ordered AlP0.2Sb0.4As0.4 (space group Cm)
functional: PBE+D3
remark: doubtful: it includes the strain energy of another functional's geometry
alloy formation enthalpy from the Imm2 parent compounds Al5PAs4 and Al5PSb4: 17.15 meV per atom